PBE0-D3(BJ)//ωB97X-D3(BJ) gives the polar dissociation of an isolated GeCl(NH₂)₂ molecule to Ge(NH₂)₂⁺ and Cl⁻ by electron impact (remark: not checked against measurements) a thermodynamic threshold energy at 0 K of 7.16 eV.
r2SCAN-D4//ωB97X-D3(BJ) predicts that the gas-phase dissociative ionization e⁻ + HfPh(OMe)3 → HfPh(OMe)2 + OCH3⁺ (rearranged) + 2 e⁻ (remark: not checked against measurements) has a thermodynamic threshold energy at 0 K of 12.56 eV.